* gas-phase reaction GeH3(NiPr2) → GeH4 + iPrN=CMe2: PBE0-D3(BJ) (remark: not checked against measurements) one-step activation enthalpy at 298 K 287.2 kJ/mol, Δ‡S (one step, 298 K, 1 bar) -9 J/(mol K)
* the gas-phase oxidative addition Ru(CO)4 + NH3 → RuH(NH2)(CO)4: PW6B95-D3(BJ)//ωB97X-D3(BJ) (remark: the same calculation in ωB97M-V missed its lab check on activation energies) enthalpy barrier at 298 K with respect to the free reactants on the singlet potential energy surface 93.5 kJ/mol
* protolysis reaction Rh(CH2CHCH2)3(g) + (CH3)3CNH2(g) → Rh((CH3)3CNH)(CH2CHCH2)2(g) + CH3CHCH2(g): r2SCAN-D4//ωB97X-D3(BJ) (remark: the same calculation in ωB97M-V missed its lab check on activation energies; the saddle lies below the separated products) enthalpy barrier at 298 K with respect to the free reactants on the singlet potential energy surface 62.3 kJ/mol
* gas-phase ligand exchange Ru(acac)2(CO)2 + Si2H6 → RuH(acac)(CO)2 + CH3C(O)CHC(CH3)OSiH2SiH3, acac: acetylacetonate: PW6B95-D3(BJ)//ωB97X-D3(BJ) (remark: not checked against measurements; part of the path wasn't followed, so the barrier may be higher) enthalpy barrier at 298 K with respect to the free reactants on the singlet potential energy surface 98.4 kJ/mol
* gas-phase reaction BiCl3 + H2O → BiCl2(OH) + HCl: r2SCAN-D4//PBE0-D3(BJ) (remark: not checked against measurements; the saddle lies below the separated products; the barrier from the reactants' complex may be much higher) enthalpy of activation, ΔH‡, at T = 298 K for a single step, with separated reactants as the zero of enthalpy 22.8 kJ/mol
* gas-phase reaction CrO2Cl2 + H2O → CrO2Cl(OH) + HCl: ωB97M(2)//PBE0-D3(BJ) (remark: not checked against measurements; the barrier from the reactants' complex may be much higher) enthalpy of activation, ΔH‡, at T = 298 K for a single step, with separated reactants as the zero of enthalpy 72.3 kJ/mol
* gas-phase reaction CH2ICHO → CH2CO + HI: ωB97M(2)//ωB97M-V (remark: the same calculation in ωB97M-V missed its lab check on main-group barriers) ΔH‡(298 K), single step 235.0 kJ/mol
* gas-phase reaction SiH3(NC4H8) → SiH2 + pyrrolidine, NC4H8: pyrrolidino: PBE0-D3(BJ) (remark: not checked against measurements; the saddle lies below the separated products) one-step activation enthalpy at 298 K 260.4 kJ/mol, Δ‡S (one step, 298 K, 1 bar) 1 J/(mol K)
* gas-phase reaction Mg(OtBu)2 + NH3 → Mg(NH2)(OtBu) + tBuOH: CCSD(T)//PBE0-D3(BJ) (remark: not checked against measurements; the saddle lies below the separated products; the reactants first form a complex; the barrier from the reactants' complex may be much higher) enthalpy of activation, ΔH‡, at T = 298 K for a single step, with separated reactants as the zero of enthalpy -35.1 kJ/mol
* the gas-phase reaction Hf(NHtBu)(OMe)3 → Hf(NH2)(OMe)3 + Me2C=CH2: ωB97M-V//PBE0-D3(BJ) (remark: not checked against measurements) one-step activation enthalpy at 298 K 289.7 kJ/mol, ΔG^‡ for one step at 298 K, 1 bar 289 kJ/mol, ΔG^‡ for one step at 500 K, 1 bar 288 kJ/mol, ΔG^‡ for one step at 700 K, 1 bar 287 kJ/mol
* gas-phase silylation Co(acac)2 + SiH4 → Co(SiH3)(acac) + Hacac, Hacac: acetylacetone (enol), acac: acetylacetonate: PBE0-D3(BJ)//ωB97X-D3(BJ) (remark: not checked against measurements; the saddle lies below the separated products) ΔH‡(298 K) from separated reactants on the quartet surface 138.2 kJ/mol
* gas-phase reaction HCl + cyclo[OSiH2OSiH2] → HOSiH2OSiH2Cl, second reactant: a molecular model of a siloxane ring of two Si; surface modeled: silica: r2SCAN-D4//ωB97X-D3(BJ) (remark: not checked against measurements; part of the path wasn't followed, so the barrier may be higher) enthalpy barrier at 298 K with respect to the free reactants on the singlet potential energy surface 24.8 kJ/mol
* the gas-phase reaction MoF6 + H2O → MoF5(OH) + HF: PBE0-D3(BJ) (remark: not checked against measurements; the barrier from the reactants' complex may be much higher) enthalpy of activation, ΔH‡, at T = 298 K for a single step, with separated reactants as the zero of enthalpy 59.2 kJ/mol, activation entropy ΔS‡ at 298 K and 1 bar, elementary step, referenced to the isolated reactants -147 J/(mol K)
* the gas-phase reaction Al(CH3CH(CH2)CH3)2F → AlH(CH3CH(CH2)CH3)F + CH3C(CH2)CH3: optB88-vdW//PBE0-D3(BJ) (remark: the same calculation in ωB97M-V missed its lab check on main-group barriers; the saddle lies below the separated products) ΔH‡(298 K), single step 94.7 kJ/mol
* gas-phase reaction Co(dmap)2 + H2O → Co(OH)(dmap) + Hdmap, dmap: 1-dimethylamino-2-propoxo: r2SCAN-D4//PBE0-D3(BJ) (remark: not checked against measurements; the saddle lies below the separated products; the products need a change of spin; the barrier from the reactants' complex may be much higher) enthalpy of activation, ΔH‡, at T = 298 K for a single step, with separated reactants as the zero of enthalpy 13.2 kJ/mol
* gas-phase reaction SnCl2 + H2O → SnCl(OH) + HCl: ωB97M-V (remark: not checked against measurements; the saddle lies below the separated products; the barrier from the reactants' complex may be much higher) enthalpy of activation, ΔH‡, at T = 298 K for a single step, with separated reactants as the zero of enthalpy 24.2 kJ/mol, one-step Gibbs free energy barrier at 298 K and 1 bar relative to the separated reactants 66 kJ/mol, one-step Gibbs free energy barrier at 500 K and 1 bar relative to the separated reactants 95 kJ/mol, one-step Gibbs free energy barrier at 700 K and 1 bar relative to the separated reactants 124 kJ/mol, activation entropy ΔS‡ at 298 K and 1 bar, elementary step, referenced to the isolated reactants -140 J/(mol K)
* the gas-phase reaction Mo(NEt2)6 + NH3 → Mo(NH2)(NEt2)5 + HNEt2: ωB97M-V//PBE0-D3(BJ) (remark: not checked against measurements; a species has a lower, rearranged form; the barrier from the reactants' complex may be much higher) enthalpy of activation, ΔH‡, at T = 298 K for a single step, with separated reactants as the zero of enthalpy 293.1 kJ/mol, one-step Gibbs free energy barrier at 298 K and 1 bar relative to the separated reactants 347 kJ/mol, one-step Gibbs free energy barrier at 500 K and 1 bar relative to the separated reactants 382 kJ/mol, one-step Gibbs free energy barrier at 700 K and 1 bar relative to the separated reactants 416 kJ/mol
* gas-phase reaction SnH3(iBu) → SnH4 + Me2C=CH2: PBE0-D3(BJ) (remark: not checked against measurements) one-step activation enthalpy at 298 K 300.8 kJ/mol, Δ‡S (one step, 298 K, 1 bar) -12 J/(mol K)
* the gas-phase protolysis RhCl3 + N2H4 → Rh(NH2NH)Cl2 + HCl: PBE0-D3(BJ)//ωB97X-D3(BJ) (remark: the same calculation in ωB97M-V missed its lab check on activation energies; the saddle lies below the separated products; a ground state's spin is unsure) enthalpy barrier at 298 K with respect to the free reactants on the singlet potential energy surface -152.9 kJ/mol
* the gas-phase reaction Sb(NEt2)3 + H2O → Sb(NEt2)2(OH) + HNEt2: PBE0-D3(BJ) (remark: not checked against measurements; the barrier from the reactants' complex may be much higher) enthalpy of activation, ΔH‡, at T = 298 K for a single step, with separated reactants as the zero of enthalpy 12.3 kJ/mol, activation entropy ΔS‡ at 298 K and 1 bar, elementary step, referenced to the isolated reactants -169 J/(mol K)
* gas-phase reaction RuF3 + SiH4 → RuHF2 + SiH3F: r2SCAN-D4//PBE0-D3(BJ) (remark: not checked against measurements; the reactants first form a complex; oxidative addition wasn't searched) enthalpy of activation, ΔH‡, at T = 298 K for a single step, with separated reactants as the zero of enthalpy -40.1 kJ/mol
* gas-phase reaction PH2(OtBu) → PH2(OH) + Me2C=CH2: CCSD(T)//PBE0-D3(BJ) (remark: not checked against measurements) one-step activation enthalpy at 298 K 231.6 kJ/mol
* gas-phase reaction TeI2 + NH3 → TeI(NH2) + HI: ωB97M(2)//ωB97M-V (remark: not checked against measurements; the saddle lies below the separated products; the barrier from the reactants' complex may be much higher) enthalpy of activation, ΔH‡, at T = 298 K for a single step, with separated reactants as the zero of enthalpy 71.6 kJ/mol
* gas-phase reaction cyclo[CH2CH2CH2CH2CH2] → cyclo[CH2CH2CH2CHCH] + H2: rev-vdW-DF2//PBE0-D3(BJ) (remark: the same calculation in ωB97M-V missed its lab check on main-group barriers) ΔH‡(298 K), single step 438.8 kJ/mol
* gas-phase reaction TiH4 + NH3 → TiH3(NH2) + H2: r2SCAN-D4//PBE0-D3(BJ) (remark: not checked against measurements; the reactants first form a complex; the barrier from the reactants' complex may be much higher) enthalpy of activation, ΔH‡, at T = 298 K for a single step, with separated reactants as the zero of enthalpy -51.8 kJ/mol
* homogeneous gas reaction HfCl4 + H → HfCl3 + HCl (abstraction by H): PBE0-D3(BJ)//ωB97X-D3(BJ) (remark: the same calculation in ωB97M-V missed its lab check on activation energies; the saddle lies below the separated products; strong spin-orbit coupling is left out) activation enthalpy at 298 K relative to the separated reactants on the doublet surface 67.3 kJ/mol
* the gas-phase ligand exchange BBr3 + SiH2Cl2 → BBr2Cl + SiH2BrCl: CCSD(T)//ωB97X-D3(BJ) (remark: not checked against measurements; its basis overbinds saddles with such heavy atoms, so the barrier is probably too low) enthalpy barrier at 298 K with respect to the free reactants on the singlet potential energy surface 111.3 kJ/mol
* gas-phase reaction Mg(EtCp)2 + HF → Mg(EtCp)F + EtCpH: PBE0-D3(BJ) (remark: not checked against measurements; the saddle lies below the separated products; the reactants first form a complex; the barrier from the reactants' complex may be much higher) enthalpy of activation, ΔH‡, at T = 298 K for a single step, with separated reactants as the zero of enthalpy -36.5 kJ/mol, activation entropy ΔS‡ at 298 K and 1 bar, elementary step, referenced to the isolated reactants -137 J/(mol K)
* gas-phase proton-transfer reaction SiCl(CH3)3 + CH3OH → Si(CH3)3(OCH3) + HCl: r2SCAN-D4//ωB97X-D3(BJ) (remark: the same calculation in ωB97M-V missed its lab check on activation energies) enthalpy barrier at 298 K with respect to the free reactants on the singlet potential energy surface 88.2 kJ/mol
* the gas-phase reaction MgEt2 + H2O → MgEt(OH) + C2H6: ωB97M(2)//PBE0-D3(BJ) (remark: not checked against measurements; the reactants first form a complex; the barrier from the reactants' complex may be much higher) enthalpy of activation, ΔH‡, at T = 298 K for a single step, with separated reactants as the zero of enthalpy -32.5 kJ/mol
* gas-phase reaction RhF3 + SiH4 → RhHF2 + SiH3F: ωB97M(2)//ωB97M-V (remark: not checked against measurements; the reactants first form a complex; oxidative addition wasn't searched) enthalpy of activation, ΔH‡, at T = 298 K for a single step, with separated reactants as the zero of enthalpy -53.6 kJ/mol
* gas-phase reaction Li(NMe2) → LiH + MeN=CH2: CCSD(T)//PBE0-D3(BJ) (remark: not checked against measurements; the saddle lies below the separated products) one-step activation enthalpy at 298 K 91.6 kJ/mol